Simulation summary

Task: estimate the DFT (r2SCAN) result for an O atom (bonded to 1 In, 1 Ga and 2 Zn; 3.12 Å from the defect) at interstitial H (charge +1; as a hydroxyl; nearest metals Zn at 2.4 Å, In at 2.6 Å, In at 2.7 Å, Ga at 2.9 Å and In at 3.4 Å) in amorphous InGaZnO4 of low density (5.53 g/cm³) (remark: such values missed their lab check; a learned potential made the glass; includes a lasting rearrangement of the glass).
Answer: ¹⁷O NMR quadrupolar coupling parameter C_Q 3.97 MHz and ηQ 0.82

Task: estimate the PBE0-D3(BJ)//ωB97X-D3(BJ) (ωB97X-V for some structures) result for the gas-phase silylation Mo(CH2CHCH2)Cp(CO)2 + SiH4 → Mo(CH2CHCH2)(SiH3)(CO)2 + CpH (remark: not checked against measurements).
Answer: ΔH_rxn at 298 K 224.0 kJ/mol

Q: What does hybrid DFT (HSE06) give for a Co interstitial (Co_i) in polar orthorhombic zirconia (remark: a lower state may be missing; a further charge may be stable; this method missed its lab check)?
A: The q_min (lowest stable charge state) is -1 e.

Q: What does r2SCAN+rVV10 give for a single Mo adatom at a close-packed step on Mo(110) with Ni in every other edge site (remark: this method missed its lab check on barriers; the adatom is metastable, as it's lower once it enters or rearranges the surface; the slab's magnetism may be an artefact; the added element's arrangement is assumed)?
A: The hop barrier on the terrace at the top of the step is 0.656 eV, the energy barrier for hops parallel to the step, at its lower edge is 0.702 eV, the Eex for descent of the step (from the upper edge) is 0.197 eV and the Ehrlich–Schwoebel barrier for exchange (step-descent saddle energy minus terrace saddle energy) is 0.119 eV.

Task: estimate the DFT (PBEsol) result for monolayer MoS2 with an adsorbed Sb_4 cluster (before reaction with the surface) (remark: the same calculation in r2SCAN+rVV10 missed its lab check).
Answer: energy of the heaped or upright form less the flat-lying form -1.87 eV

Task: estimate the RPBE//r2SCAN+rVV10 result for the reaction Al* + NbCl5(g) → [1 Nb in Al's place, with 2 Cl adsorbed]* + AlCl3(g) at a top Al atom (originally bonded to 3 O) on Al2O3(0001) (α phase, bare surface) (1.37 nm² supercell) (remark: not checked against measurements).
Answer: energy change of the conversion reaction -2.16 eV

Task: estimate the PBE0-D3(BJ) result for the gas-phase reaction Sc(NEtMe)3 + NH3 → Sc(NH2)(NEtMe)2 + HNEtMe (remark: not checked against measurements; the saddle lies below the separated products; the reactants first form a complex; the barrier from the reactants' complex may be much higher).
Answer: ΔH^‡ at 298 K for one step, referenced to isolated reactants -66.5 kJ/mol and entropy of the transition state relative to the separated reactants at 298 K and 1 bar, single step -154 J/(mol K)

Task: estimate the LAK on r2SCAN geometries result for an O atom (bonded to 3 Ga; 3.13 Å from the defect) at an O vacancy (charge 0; the missing O was bonded to 1 In and 2 Ga; nearest metals In at 1.5 Å, Ga at 1.8 Å, Ga at 2.5 Å, Ga at 3.4 Å and Ga at 3.7 Å) in amorphous In-Ga mixed oxide with a molar In-to-Ga ratio of 1:5 (remark: such values missed their lab check; a learned potential made the glass).
Answer: ¹⁷O NMR quadrupolar coupling parameter C_Q 6.54 MHz

Q: What does hybrid DFT (HSE06) give for hafnium adatom on a free-standing trigonal-prismatic (2H) MoTe2 monolayer (remark: the same atoms are lower as another defect; the spin is unsure; such sites, shapes and spins missed their lab check)?
A: The total magnetic moment (spin only) in charge state 0 is 4 μ_B.

Task: estimate the HSE06 ΔSCF on r2SCAN geometries result for a Ga–B defect pair (Ga_i–B_Ga) in gallium nitride (charge +1, atom: B with 1 N at 1.27 Å and 4 Ga at 1.93 to 2.46 Å, part of the defect) (remark: such values missed their lab check, which had only other elements).
Answer: B 1s core-level binding energy shift relative to substitutional B on the Ga site in charge state 0 -0.97 eV

Q: What does ωB97M-V/SMD//B3LYP-D4 give for the oxidation of the Ge-Ge bond in the SiGe cluster model GeH(GeH3)(SiH3)-GeH3 by aqueous H2O2 (+3 explicit H2O, 1 M etchant, 1-step oxidation) (remark: this method missed its lab check)?
A: The ΔE_elec of the reactant complex vs. separated reactants is -26.5 kJ/mol and the electronic energy change from the isolated reactants to the product complex is -373.4 kJ/mol.

Q: What does r2SCAN+rVV10 give for an adatom of S on free-standing monolayer PdS2 (pentagonal) (remark: not checked against measurements)?
A: The binding energy of the free neutral atom to the sheet (positive if bound) is 2.33 eV.